Calculations on CaSnH4 [P-6m2] with DFT (PBEsol) yield a density of electronic states g(E) within roughly 0.2 eV on either side of the Fermi level of 0.090 states/eV per atom.
With DFT (PBEsol), we obtain for Cu2SnGeO6 [R3] a density of electronic states g(E) within roughly 0.2 eV on either side of the Fermi level of 0.574 states/eV per atom, a spin polarization P close to the Fermi level of -99.80 % and a largest local magnetic moment (spin contribution) of 0.645 μB.
Calculations on MoPAs [Cmc2₁, orthorhombic] (+2.4% uniaxial strain along [100]) with r2SCAN meta-GGA yield a density of electronic states g(E) within roughly 0.2 eV on either side of the Fermi level of 0.182 states/eV per atom, a strain-induced change in total energy of 6.566 meV per atom and a longitudinal stress in uniaxial tension (+) or compression (−) of 5.504 GPa.
With DFT (PBEsol), we obtain for niobium subcarbide [P3̄m1, trigonal] a density of electronic states g(E) within roughly 0.2 eV on either side of the Fermi level of 0.476 states/eV per atom, a mean Fermi velocity ⟨vF⟩ of 3.006 10⁵ m/s, a direction-averaged ωp of 3.185 eV, a free-carrier plasma energy in the ab plane of 3.158 eV, a ħω_p,c of 3.237 eV and an orientation-averaged ρλ product of 19.56 10⁻¹⁶ Ω m².
Calculations on Ga₄P₃Bi [P4̄m2, tetragonal] with rev-vdW-DF2 (remark: doubtful) yield a density of electronic states g(E) within roughly 0.2 eV on either side of the Fermi level of 0.043 states/eV per atom.
With DFT (PBE), we obtain for MgW [Cmmm] (+1.5% biaxial strain in the (001) plane) a density of electronic states g(E) within roughly 0.2 eV on either side of the Fermi level of 0.551 states/eV per atom, a mean Fermi velocity ⟨vF⟩ of 4.973 10⁵ m/s, a strain-induced change in total energy of 8.806 meV per atom and a mean biaxial stress (tension positive) of 5.323 GPa.
With DFT (PBE), we obtain for RePt9 [P-6m2] a density of electronic states g(E) within roughly 0.2 eV on either side of the Fermi level of 1.459 states/eV per atom.
With rev-vdW-DF2, we obtain for HfMoPb₂S₄ [P6̄m2, hexagonal] (+1.5% uniaxial strain along [1-100]) a density of electronic states g(E) within roughly 0.2 eV on either side of the Fermi level of 0.541 states/eV per atom, a strain-induced change in total energy of 1.729 meV per atom and a longitudinal stress in uniaxial tension (+) or compression (−) of 1.604 GPa.
Calculations on ordered VS₀.₅Se₁.₅ [P3m1, trigonal] (on the lattice of W2SSe3) with DFT-LDA yield a density of electronic states g(E) within roughly 0.2 eV on either side of the Fermi level of 0.803 states/eV per atom, a spin polarization P close to the Fermi level of -9.41 % and a largest local magnetic moment (spin contribution) of 0.512 μB.
Calculations on NiAs-type iron(II) selenide (+0.75% biaxial strain in the (0001) plane) with DFT (PBE) yield a density of electronic states g(E) within roughly 0.2 eV on either side of the Fermi level of 1.090 states/eV per atom, a mean Fermi velocity ⟨vF⟩ of 3.029 10⁵ m/s, a spin polarization P close to the Fermi level of -42.83 %, a largest local magnetic moment (spin contribution) of 2.337 μB, a strain-induced change in total energy of 0.845 meV per atom and a mean biaxial stress (tension positive) of 1.130 GPa.
When MnNi3 (Pm-3m) is measured, the ordered moment is 3.18 μB (for Mn, ordered alloy, average Mn moment). With RPBE, we obtain for MnNi₃ [Pm3̄m, cubic] a density of electronic states g(E) within roughly 0.2 eV on either side of the Fermi level of 1.061 states/eV per atom, a mean Fermi velocity ⟨vF⟩ of 2.512 10⁵ m/s, a spin polarization P close to the Fermi level of 13.87 % and a largest local magnetic moment (spin contribution) of 2.949 μB.
Calculations on TiIr₂PtSi₄ [Pm, monoclinic] with PBEsol+SOC yield a density of electronic states g(E) within roughly 0.2 eV on either side of the Fermi level of 0.485 states/eV per atom.